| compound | symmetry | system | theory | remark | result |
|---|---|---|---|---|---|
| a-In2O3:H_i | - | 180-atom sample no. 2 | r2SCAN + transition-state theory | a learned potential made the glass; the activation energy is too high, to judge by measurements | Arrhenius activation energy of the defect diffusivity (q = +1, 100–400 °C) 1.20 eV; log10 of the Arrhenius prefactor of the diffusivity in cm²/s for charge +1 between 100 and 400 °C -1.5 |
| H2O adsorbed on bare rutile GeO2(110) | - | coverage 0.93 per nm², intact | r2SCAN+rVV10 | - | total Bader charge summed over the adsorbate atoms, net of nuclear charge 0.08 e; ΔE_vac on adsorption -0.61 eV |
| tetragonal Pd5GaAs | P4/mmm, no. 123 | r2SCAN structure | r2SCAN + spin-orbit coupling | - | ρ₀λ product along a (constant mean free path approximation) 41.4 ×10⁻¹⁶ Ω m²; c-axis ρ₀λ figure of merit in the constant-mean-free-path approximation 31.5 ×10⁻¹⁶ Ω m²; ρλ product (constant mean free path, from the direction-averaged conductivity) 37.4 ×10⁻¹⁶ Ω m² |
| monoclinic ZrO2 | P21/c | Re on Zr's site | r2SCAN meta-GGA | the spin is unsure | m_loc(Re), q = +1, PAW-sphere projection 1.61 μB; m_loc(Re), q = 0, PAW-sphere projection 2.48 μB; m_loc(Re), q = -1, PAW-sphere projection 1.76 μB |
| organosilicate glass (SiCOH) with two methyl groups to three Si (modelled as Si27C18O45H54) | - | reaction Si-CH3 + H2S → Si-SH + CH4 of one molecule with one Si-CH3 bond, at one 1.83 Å bond picked for a low transition state, with the attacked Si bonded to 3 O and 1 C, and the leaving C to 3 H and 1 Si at angles of 111°, 111° and 111° to the bond | r2SCAN+rVV10 | barely checked against measurements; the glass is a bond-switching model; probably about 0.2 eV too low, to judge by coupled cluster on molecules | ΔE‡ (relative to the separated gas molecule and glass) 1.97 eV; activation energy relative to the molecule's lowest-energy state next to the bond 2.17 eV |
| dissociation of gaseous PH(CF3)⁻ into PH and CF3⁻ | - | - | ωB97M-V//ωB97X-D3(BJ) | not checked against measurements | D(0 K) 3.19 eV |
| low-density amorphous InGaZnO4 (4.75 g/cm³) | - | Zn atom (with a share of the trapped electrons; neighbours O at 1.83 and 1.87 Å; nearest metal In at 2.59 Å; 2.25 Å from the defect) at an O vacancy (charge 0; the missing O was bonded to 2 In and 1 Zn; nearest metals In at 1.8 Å, Zn at 2.2 Å, In at 2.5 Å, Ga at 3.3 Å and In at 3.6 Å) | r2SCAN ΔSCF | not checked against measurements; a learned potential made the glass; includes a lasting rearrangement of the glass | zinc 2p core-level binding energy minus its mean value in the film without defects -0.07 eV |
| P42/nmc-phase HfO2 with 12.5% Gd and 6.25% Ti cation substitution, compensated by vacancies on 3.12% of the O sites | - | stress-free, one quasi-random Hf26Gd4Ti2O62 cell | HSE06 hybrid DFT | not checked against measurements; the tetragonal cell is distorted, and is tetragonal only on average; nearer to cubic than to tetragonal | pseudocubic short-axis length 5.116 angstrom; bpc (apc ≤ bpc ≤ cpc) 5.128 angstrom; longest edge of the pseudocubic cell 5.145 angstrom |
| ferroelectric Pca21-phase HfO2 with uncompensated V_O (3.12% of O sites) | - | (001) film at 0% biaxial strain, Hf32O62 cell, uniform polarization reversal with oxygen crossing the cation planes, through Pbcm | DFT-LDA | the same calculation in r2SCAN+rVV10 missed its lab check; real films switch at far lower fields | intrinsic coercive field for forward switching, from the steepest slope of the energy path 16.3 MV/cm; backward intrinsic coercive field (maximum-slope estimate from the switching path) 16.3 MV/cm |
| amorphous In-Ga-Zn oxide (In:Ga:Zn = 3:1:1) | - | In atom (bonded to 5 O; to 6 O without the defect; 2.63 Å from the defect) at interstitial H (charge +1; as a hydroxyl; nearest metals Ga at 2.6 Å, In at 2.6 Å, In at 2.6 Å, In at 3.0 Å and Zn at 3.2 Å) | HSE06 on r2SCAN geometries | such values missed their lab check, which had only other elements; a learned potential made the glass | quadrupole coupling constant C_Q of ¹¹⁵In -286 MHz |
| orthorhombic TiSi2 | Fddd, no. 70 | C54 structure, axes b < a < c, in tension along [011], other stresses relaxed | r2SCAN meta-GGA | - | lateral strain ε_lat normal to the plane containing the load axis and [100] at 1% longitudinal tensile strain -0.3 %; lateral strain ε_lat normal to the plane containing the load axis and [100] at 2.5% longitudinal tensile strain -0.7 %; lateral strain ε_lat normal to the plane containing the load axis and [100] at 5% longitudinal tensile strain -1.5 %; lateral strain ε_lat normal to the plane containing the load axis and [100] at 7.5% longitudinal tensile strain -2.1 %; lateral strain ε_lat normal to the plane containing the load axis and [100] at 10% longitudinal tensile strain -2.6 % |
| cubic MgO | Fm-3m, no. 225 | in shear on (001) along [100], other stresses relaxed | r2SCAN meta-GGA | on a k-mesh that may miss the band edges | calculated bandgap under a shear strain of 0% 5.73 eV; calculated bandgap under a shear strain of 1.4% 5.67 eV; calculated bandgap under a shear strain of 3.5% 5.57 eV; calculated bandgap under a shear strain of 7% 5.38 eV; calculated bandgap under a shear strain of 10.5% 5.14 eV; calculated bandgap under a shear strain of 14% 4.87 eV |
| SiO2 with an amorphous structure | - | one Ar atom, at one cell's lowest site, centred 3.56 Å from the nearest atom of the undisturbed glass, closest contact Ar to O 3.56 Å | r2SCAN on r2SCAN+rVV10 geometries | not checked against measurements; a learned potential made the glass | incorporation energy relative to the isolated gas species (negative if bound) -0.10 eV |
| In-Ga-O in the amorphous phase (In:Ga at. ratio 1:2) | - | Ga atom (bonded to 5 O; 2.78 Å from the defect) at interstitial H (charge +1; as a hydroxyl; nearest metals Ga at 2.4 Å, Ga at 2.4 Å, Ga at 2.7 Å, Ga at 2.8 Å and Ga at 3.0 Å) | HSE06 on r2SCAN geometries | such values missed their lab check; a learned potential made the glass; includes a lasting rearrangement of the glass | ⁷¹Ga QCC (C_Q) 22.7 MHz |
| polar orthorhombic (Pca21) Hf0.5Zr0.5O2 with Al on 3.12% of the cation sites, Ga on 3.12% of the cation sites and compensating vacancies on 1.56% of the O sites | - | stress-free, one quasi-random Hf15Zr15AlGaO63 cell, uniform polarization reversal through the tetragonal structure | r2SCAN+rVV10 | not checked against measurements; the tetragonal structure is distorted | polarisation switching barrier 47.6 meV per formula unit; energy difference between the reversed and initial states at fixed dopant positions 36.9 meV per formula unit; c-axis spontaneous polarization, half the polarization change on switching 44.2 μC/cm² |
| breaking of the Si-Ge bond in a cluster model of SiGe, Si(SiH3)2(OH)-GeH3, on reaction with OH⁻ in the aqueous phase | - | 3 further explicit waters, etchant at 1 mol/L, direct path with no adduct | r2SCAN-D4/SMD//B3LYP-D4 | this method missed its lab check | Gibbs free energy of the reactant complex relative to the separated reactants at 25 °C -22.8 kJ/mol; free energy of TS1 (forming Si-O, breaking Si-Ge) relative to isolated reactants at 25 °C 37.6 kJ/mol; G(intermediate) − G(separated reactants) at 25 °C (bond broken, new group on the center) -20.1 kJ/mol; Gibbs free energy change from the isolated reactants to the second transition state (hydrogen transfer) at 25 °C -14.2 kJ/mol; ΔG of the product complex vs. separated reactants (25 °C) -79.9 kJ/mol |
| loss of one O atom from adsorbed COOH to the Ir(111) surface, leaving COH* and O* | - | - | r2SCAN+rVV10//rev-vdW-DF2 | not checked against measurements | reaction energy with each species adsorbed separately 0.20 eV |
| free pair of neutral rhodium and xenon atoms | - | lowest electronic state found, head-on collision, by centre-of-mass energy | scalar-relativistic LDA | not checked against measurements | classical turning point at 1 eV 2.017 angstrom; classical turning point at 3 eV 1.906 angstrom; classical turning point at 10 eV 1.713 angstrom; classical turning point at 30 eV 1.488 angstrom; classical turning point at 100 eV 1.222 angstrom; classical turning point at 300 eV 0.977 angstrom |
| clean (111) surface of gold | - | surface Au atom (bonded to 12 Au; 2.4 Å below the surface's top heavy atom; one of 16 alike) | PBEsol ΔSCF on r2SCAN+rVV10 geometries | the real surface's full reconstruction is left out | binding energy Eb of the gold 4f7/2 level with respect to the Fermi energy after calibration to one experimental line 83.85 eV; EB(Au 4f7/2) − EB(substrate Au 4f7/2) -0.09 eV |
| gas-phase reaction Mo(MeCp)(CO)2(NO) + Si(OH)4 → Mo(OSi(OH)3)(CO)2(NO) + MeCpH | - | second reactant: a molecular model of a silanol, in a model with no Si-H; surface modeled: silica; MeCpH: 1-methylcyclopentadiene | PW6B95-D3(BJ)//ωB97X-D3(BJ) | not checked against measurements; the new group bends back onto the metal, which a surface may not allow | ΔH_rxn at 298 K 110.0 kJ/mol |
| interstitial H in amorphous Ga-Zn oxide (Ga:Zn = 5:1) | - | charge +1, as a hydroxyl whose O is bonded to Ga at 1.90 Å, Zn at 1.97 Å, with the next O 1.47 Å from H | r2SCAN meta-GGA | a learned potential made the glass; this method's wavenumbers just missed their lab check | harmonic ν(O-H) 2449 cm^-1; O-H bond length 1.033 angstrom; H Bader charge 0.64 e |
| tetragonal perovskite PbTiO3 | - | P_Ti, in the growth that favours it most, with chemical potentials relative to the elements of -2.64 eV for P and -4.66 eV for Ti | r2SCAN with HSE06 band edges | not checked against measurements | charge-state +1 formation energy (EF at the VB maximum) 0.26 eV; charge-state -1 formation energy (EF at the VB maximum) 5.81 eV; energy of defect formation with the Fermi level at the gap centre 1.79 eV |
| Cu at the Σ13 (510)[001] symmetric tilt grain boundary in bcc Mo | - | substituting for Mo 3.0 Å from the boundary plane, one solute atom per 0.76 nm² | r2SCAN meta-GGA | this method missed its lab check | E_seg relative to a substitutional site in bulk Mo (negative if bound) -0.25 eV |
| the gas-phase dissociative ionization e⁻ + BMe2(OMe) → BMe(OMe) + CH3⁺ + 2 e⁻ | - | - | ωB97M-V//ωB97X-D3(BJ) | not checked against measurements | thermochemical onset at 0 K 14.17 eV |